Calculated properties

Q: What does r2SCAN+rVV10 give for monoclinic Li4Rh4Pd8Ge3Si3 in C2/m, #12?
A: The formation energy per atom is -0.67 eV per atom.

Q: What does r2SCAN+rVV10 give for monoclinic Sc2Te3 in C2/m, #12?
A: The Wulff-averaged surface energy is 0.40 J/m², the relative area of the most exposed facet family in the Wulff construction is 45 %, the flatness of the crystal's equilibrium form is 2.15, the elongation of the equilibrium crystal shape is 1.08, the sphericity Ψ of the equilibrium particle shape is 0.81 and the formation energy of a 5-nanometer particle is -1.281 eV per atom.

Task: estimate the DFT (r2SCAN) result for a neutral O vacancy defect (VO) in orthorhombic LaMnTi2O6 in Pmc21, #26 (O-rich).
Answer: defect formation energy 5.85 eV

Task: estimate the hybrid DFT (HSE06) result for CsLaY2F10 in I4/mmm.
Answer: computed band gap 9.30 eV

Q: What does hybrid DFT (HSE06) give for monoclinic AcCuTeS in P21/c, #14?
A: The computed smallest direct band-gap energy Eg,dir is 1.40 eV and the computed band gap in the presence of spin-orbit coupling is 1.16 eV.

Q: What does DFT (r2SCAN) give for trigonal AgZn2IrO4 in P-3m1, #164?
A: The theoretical density is 8.17 g/cm3, the energy above the convex hull of competing phases is 122 meV/atom and the crystal binding energy relative to isolated atoms is 4.09 eV per atom.

Task: estimate the DFT (r2SCAN) result for tetragonal RuAl2 in I4/mmm, #139.
Answer: theoretical density 6.26 g/cm3, energy above the convex hull of competing phases 20 meV/atom and crystal binding energy relative to isolated atoms 5.24 eV per atom
When RuAl2 (Fddd) is measured, the density is 6.206 g/cm³ (X-ray).

Task: estimate the r2SCAN+rVV10 result for the (001) face of monoclinic CdZn3Sb2N6 in P21, #4.
Answer: E_vac − E_VBM 5.40 eV

Task: estimate the RPBE result for the (112) face of tetragonal TiPt2Cd in I4/mmm, #139 (remark: on (112), next to Ti).
Answer: RPBE energy barrier for dissociative chemisorption of H2(g) 0.33 eV and ETS for H2 dissociation in RPBE 0.33 eV

Task: estimate the r2SCAN+rVV10 result for tetragonal CaY2Se4 in I-42d, #122.
Answer: magnetization M 0.00 μ_B/atom

Q: What does DFT (r2SCAN) give for Pd2Cu3Hg2 in Cmmm?
A: The magnetization M is 0.00 μ_B/atom.

Q: What does r2SCAN+rVV10 give for the (001) face of tetragonal LiCu2SbS4 in I-42m, #121?
A: The E_vac − E_VBM is 5.27 eV.

Task: estimate the r2SCAN+rVV10 result for monoclinic BaSr2GeI2 in C2/m, #12.
Answer: computed band gap 0.56 eV

Task: estimate the DFT (r2SCAN) result for hexagonal Ta2WN3 in P-62m, #189.
Answer: formation energy per atom -1.00 eV per atom

Task: estimate the DFT (r2SCAN) result for a neutral Mg vacancy defect (VMg) in cubic MgHfIr2 in Fm-3m, #225.
Answer: total magnetic moment change ΔM upon vacancy formation 0.00 μB

Q: What does DFT (r2SCAN) give for La5Tl3 in P4/ncc?
A: The theoretical density is 8.15 g/cm3, the energy above the convex hull of competing phases is 10 meV/atom, the crystal binding energy relative to isolated atoms is 3.71 eV per atom and the density of states at the Fermi level is 0.71 per eV per atom.

Task: estimate the DFT (r2SCAN) result for triclinic LiSi6N4 in P1, #1.
Answer: theoretical density 2.71 g/cm3, energy above the convex hull of competing phases 73 meV/atom and crystal binding energy relative to isolated atoms 5.28 eV per atom

Q: What does r2SCAN+U give for Ce8Pt2ZrO20 in C2/m?
A: The formation energy per atom is -3.32 eV per atom.

Task: estimate the r2SCAN+rVV10 result for the (0001) surface of YTi6S13Cl in R3.
Answer: γ_surf 0.11 J/m²

Task: estimate the DFT (r2SCAN) result for monoclinic KGe3Si2 in C2/m, #12.
Answer: magnetization M 0.00 μ_B/atom

Task: estimate the DFT (r2SCAN) result for orthorhombic Ni4Cu20Be22PbSn in Amm2, #38.
Answer: maximum magnetic moment on an individual atom 0.18 μB, magnetization 0.02 T and absolute value of the spin polarization at EF 4 %

Task: estimate the HSE06 with spin-orbit coupling where it matters, at 300 K result for monoclinic GeO(SO4) in C2/c, #15.
Answer: density of states effective mass for electrons mde with the HSE06 hybrid functional 0.67 m_e

Q: What does r2SCAN+U give for orthorhombic AcCoO3 in Imma, #74?
A: The volume is 12.1 Å^3/atom.

Task: estimate the DFT (r2SCAN) result for triclinic MgMoO4 in P-1, #2.
Answer: theoretical density 3.90 g/cm3, energy above the convex hull of competing phases 10 meV/atom and crystal binding energy relative to isolated atoms 5.60 eV per atom